DFT results

tetragonal BaO$_2$ / PBEsol (remark: doubtful: it relaxed to a cell whose proportions differ from the given one's by over 8%) / hole mass (harmonic mean over directions) 2.812 m_e